First-principles data

Na<sub>2</sub>BeF<sub>4</sub> (space group P2<sub>1</sub>/c) by diffusion Monte Carlo on cohesion (with LDA's fixed nodes, against r2SCAN) -> cohesive energy correction ΔE<sub>coh</sub> from diffusion quantum Monte Carlo -0.02 eV/atom
Rb<sub>2</sub>Ba<sub>2</sub>O<sub>3</sub> (space group C2/m) by diffusion Monte Carlo on cohesion (with LDA's fixed nodes, against r2SCAN) -> cohesive energy correction ΔE<sub>coh</sub> from diffusion quantum Monte Carlo -0.13 eV/atom
TeO<sub>3</sub> (space group R-3c) by diffusion Monte Carlo on cohesion (with LDA's fixed nodes, against r2SCAN+rVV10) -> cohesive energy correction ΔE<sub>coh</sub> from diffusion quantum Monte Carlo -0.53 eV/atom
BaCa<sub>2</sub>O<sub>3</sub> (space group P-3m1) by diffusion Monte Carlo on cohesion (with LDA's fixed nodes, against r2SCAN) -> cohesive energy correction ΔE<sub>coh</sub> from diffusion quantum Monte Carlo -0.17 eV/atom
Al<sub>2</sub>SiSe (space group I-42d) by diffusion Monte Carlo on cohesion (with LDA's fixed nodes, against r2SCAN+rVV10) -> cohesive energy correction ΔE<sub>coh</sub> from diffusion quantum Monte Carlo -0.15 eV/atom
rhombohedral Ca3SiO5 (space group R3m) by diffusion Monte Carlo on cohesion (with LDA's fixed nodes, against r2SCAN) -> cohesive energy correction ΔE<sub>coh</sub> from diffusion quantum Monte Carlo -0.10 eV/atom
Be<sub>2</sub>PN<sub>3</sub> (space group Cmc2<sub>1</sub>) by diffusion Monte Carlo on cohesion (with LDA's fixed nodes, against r2SCAN) -> cohesive energy correction ΔE<sub>coh</sub> from diffusion quantum Monte Carlo -0.07 eV/atom
ZrSe<sub>2</sub>S (space group P2<sub>1</sub>/m) by diffusion Monte Carlo on cohesion (with LDA's fixed nodes, against r2SCAN+rVV10) -> cohesive energy correction ΔE<sub>coh</sub> from diffusion quantum Monte Carlo -0.08 eV/atom
K<sub>2</sub>Se<sub>2</sub> (space group P-62m) by diffusion Monte Carlo on cohesion (with LDA's fixed nodes, against r2SCAN) -> cohesive energy correction ΔE<sub>coh</sub> from diffusion quantum Monte Carlo 0.03 eV/atom
Ba3AlP3 (space group Cmce) by diffusion Monte Carlo on cohesion (with LDA's fixed nodes, against r2SCAN) -> cohesive energy correction ΔE<sub>coh</sub> from diffusion quantum Monte Carlo -0.06 eV/atom
alpha-Li<sub>3</sub>BO<sub>3</sub> by diffusion Monte Carlo on cohesion (with LDA's fixed nodes, against r2SCAN) -> cohesive energy correction ΔE<sub>coh</sub> from diffusion quantum Monte Carlo 0.00 eV/atom
Na2SO4 (space group Cmcm) by diffusion Monte Carlo on cohesion (with LDA's fixed nodes, against r2SCAN) -> cohesive energy correction ΔE<sub>coh</sub> from diffusion quantum Monte Carlo -0.04 eV/atom
BaAl(BO<sub>3</sub>)F<sub>2</sub> (space group P6<sub>3</sub>/m) by diffusion Monte Carlo on cohesion (with LDA's fixed nodes, against r2SCAN) -> cohesive energy correction ΔE<sub>coh</sub> from diffusion quantum Monte Carlo -0.06 eV/atom
suanite (Mg<sub>2</sub>B<sub>2</sub>O<sub>5</sub>) by diffusion Monte Carlo on cohesion (with LDA's fixed nodes, against r2SCAN) -> cohesive energy correction ΔE<sub>coh</sub> from diffusion quantum Monte Carlo -0.07 eV/atom
Sr<sub>3</sub>MgSb<sub>2</sub>O<sub>9</sub> (space group P-3m1) by diffusion Monte Carlo on cohesion (with LDA's fixed nodes, against r2SCAN) -> cohesive energy correction ΔE<sub>coh</sub> from diffusion quantum Monte Carlo 0.02 eV/atom
Na3BO3 (space group P21/c) by diffusion Monte Carlo on cohesion (with LDA's fixed nodes, against r2SCAN) -> cohesive energy correction ΔE<sub>coh</sub> from diffusion quantum Monte Carlo -0.05 eV/atom